DFT results

PBEsol run on tetragonal La2FeRuAl6 (P4/mmm), 1 + 1 superlattice finished: ΘD (elastic) = 430.0 K
PBEsol run on tetragonal Mg2RuAg (P4/mmm) finished: ΘD (elastic) = 374.7 K
PET-OMat-S (machine-learned potential) run on monoclinic ZrScCu2Si2 (P21/m), 1 + 1 superlattice finished: ΘD (elastic) = 484.7 K
PBEsol run on tetragonal Pd2AlGa (P4/mmm), 3 + 3 superlattice finished: ΘD (elastic) = 291.7 K
PBEsol run on tetragonal V6PdPt (P-4m2), 2 + 2 superlattice finished: ΘD (elastic) = 448.2 K
MACE-MPA-0 (machine-learned potential) run on trigonal Cu2C2N2SeS (P3m1), 1 + 1 superlattice finished: ΘD (elastic) = 242.7 K
r2SCAN run on tetragonal La2FeRuGe2 (P-4m2), 1 + 1 superlattice finished: ΘD (elastic) = 260.4 K
SevenNet-0 (machine-learned potential) run on Fe6RuIr (P-6m2), 1 + 1 superlattice finished: ΘD (elastic) = 289.6 K
SevenNet-l3i5 (machine-learned potential) run on tetragonal Ti2TaMoCu2 (P4mm), 1 + 1 superlattice finished: ΘD (elastic) = 292.3 K
PET-OMat-S (machine-learned potential) run on orthorhombic TaIr2Co (Ama2) finished: ΘD (elastic) = 379.9 K
PBEsol run on orthorhombic YNi2In (Pmma) finished: ΘD (elastic) = 327.8 K
PET-OMat-S (machine-learned potential) run on TiAu5 (Cmmm) finished: ΘD (elastic) = 160.1 K
SevenNet-l3i5 (machine-learned potential) run on tetragonal FeRuAl2 (P4/mmm) finished: ΘD (elastic) = 475.4 K
PBEsol run on AgAu (Pmma), 1 + 1 superlattice finished: ΘD (elastic) = 203.1 K
PET-MAD-S 1.6 (machine-learned potential) run on MgGeSbAs (I212121), 1 + 1 superlattice finished: ΘD (elastic) = 251.3 K
PET-MAD-S 1.6 (machine-learned potential) run on AgGa3AsPSe2 (Pmm2), 1 + 1 superlattice finished: ΘD (elastic) = 267.5 K
SevenNet-0 (machine-learned potential) run on La2Ni2SnSiN2 (P4mm), 1 + 1 superlattice finished: ΘD (elastic) = 297.8 K
SevenNet-0 (machine-learned potential) run on orthorhombic FePtMn2Co2Ni2 (Amm2), 1 + 1 superlattice finished: ΘD (elastic) = 335.9 K
r2SCAN run on ZnCdAs4 (F222), 1 + 1 superlattice finished: ΘD (elastic) = 253.7 K
PET-OMAD-S (machine-learned potential) run on monoclinic BaCaSTe (P21/m) finished: ΘD (elastic) = 247.0 K
PET-OMat-S (machine-learned potential) run on monoclinic Ti2WAl2Ga (C2/m) finished: ΘD (elastic) = 452.5 K
SevenNet-0 (machine-learned potential) run on monoclinic La2C2N4BrCl (Pm), 1 + 1 superlattice finished: ΘD (elastic) = 309.8 K
PET-MAD-S 1.6 (machine-learned potential) run on tetragonal Cu2AlGaTe4 (I-4), 1 + 1 superlattice finished: ΘD (elastic) = 225.8 K
PET-MAD-S 1.6 (machine-learned potential) run on orthorhombic NbMoAs2 (Imm2), 1 + 1 superlattice finished: ΘD (elastic) = 437.1 K